DFT results

Zn(C2H5)F on W(110) was studied in detailed balance with unit sticking on optB88-vdW//rev-vdW-DF2 (remark: the same calculation in rev-vdW-DF2 missed its lab check on binding energies; an adsorbate has partly split), where its lg(k_des/s⁻¹) at T = 200 °C equals -6.2, its lg(k_des/s⁻¹) at T = 300 °C equals -2.4 and its lg(k_des/s⁻¹) at T = 400 °C equals 0.3.
Ca-substituted polar orthorhombic HfO2 with Ca on 6.25% of cation sites and 3.12% of the O sites vacant to compensate it ((111) epitaxial film, -2% biaxial strain, alloy modeled by one Hf30Ca2O62 SQS) was studied in DFT (PBEsol) (remark: not checked against measurements), where its a equals 5.193 angstrom, its cell length b equals 4.987 angstrom and its c-axis lattice parameter equals 5.057 angstrom.
acetic acid adsorbed on amorphous HfO2 with 6.7 F per nm² (coverage 0.84 per nm², reacted: split into C2H3O2 (on Hf) and H (on O), 1 O-H bond opened) was studied in RPBE-D3//r2SCAN+rVV10 (remark: not checked against measurements; one small patch, and a learned potential made the glass; the surface is metastable, as it has a lower form; other products may be lower), where its adsorption energy with surface reaction, referenced to the gas-phase molecule (exothermic negative) equals -1.23 eV.
Within harmonic transition-state theory on rev-vdW-DF2, decomposition of adsorbed CNH to adsorbed NH and adsorbed atomic carbon on Ni/Si-terminated NiSi(111) (remark: this method missed its lab check on barriers) is found to have a log10 of the forward rate coefficient in s⁻¹ at 200 °C of -1.9, a log10 of the forward rate coefficient in s⁻¹ at 300 °C of 0.7 and a log10 of the forward rate coefficient in s⁻¹ at 400 °C of 2.6.